Computed values

| formula | case | theory | remark | IR intensity per cell with the field normal to the surface [km/mol] |
|---|---|---|---|---|
| Q³ α-cristobalite SiO2(101) surface (4.9 SiOH nm⁻²) | band of the bend of OH bonded to Hf and Si (one mode per cell) at the reacting site before the step O-HfCl3* + H2S → O-HfCl2(SH)* + HCl (earlier: HfCl4 binds at O-H and loses Cl as HCl), 1.6 nm² per periodic cell | r2SCAN+rVV10 | not checked against measurements | 110 |
| pristine Si(100) in the p(2×2) asymmetric-dimer structure | band of the skeletal bend at N bonded to two C and Si (mixed with the motion of the slab's own bonds; skeletal bend at Si bonded to N and three Si; the lower in wavenumber of 2 such; one mode per cell) at the reacting site after the step Hf(NEtMe)4 → Hf(NEtMe)3* + NEtMe*, 1.2 nm² per periodic cell | rev-vdW-DF2 | not checked against measurements; the product may have lower forms; less sure, as it couples to atoms that were held | 0.2 |